Simulation summary

r²SCAN predicts that Sr2Ta2O7 in C2/m has a C11 of 154 GPa, a C12 of 70.6 GPa, a C13 of 78.1 GPa, a C22 of 106 GPa, a C23 of 73.9 GPa and a C33 of 107 GPa. r²SCAN gives AgAlO4Si in #82 a shear modulus μ of 34.0 GPa, a Young's modulus (Y) of 90.4 GPa, a Poisson ratio (ν) of 0.33, a ρ of 3.97 g/cm³, a bulk modulus (K) of 87.2 GPa and an elastic anisotropy index Aᵁ of 0.24. r²SCAN gives AgZnAl2 in P4mm an abs. cross section per particle volume (small sphere in water, 400–700 nm) of 6.3 μm²/μm³ and an abs. cross section per particle volume (small sphere in water, 700–1350 nm) of 1.9 μm²/μm³. r2SCAN + SOC gives Ra3SeS2 in P-3m1 an energy separation between the VBM and the split-off band of 0.36 eV, an energy separation of the spin-split valence bands of 0.00 meV, a VB spin-splitting coefficient α of 0.00 eV Å, a conduction-band spin splitting of 0.00 meV and a conduction band spin splitting parameter αc of 0.00 eV Å. r2SCAN+rVV10 gives AsO4P in #11 a number of electrons in occupied 2p states per O atom of 5.0 and a mean energy of the filled oxygen 2p states measured from the valence band edge of -3.38 eV. r²SCAN gives NaNi4S2 in Cmmm a ⟨V_Bader⟩(Na) of 9.5 Å^3, a ⟨V_Bader⟩(Ni) of 11.2 Å^3 and a ⟨V_Bader⟩(S) of 22.9 Å^3. r2SCAN+rVV10 predicts that C26H32N4NiO4P2S4 in P-1 has a local magnetic moment on Ni of 1.49 μ_B. r²SCAN gives Al2Ga5Zn in #2 a real permittivity ε′ at 633 nm of -60 and an ε″(633 nm) of 18.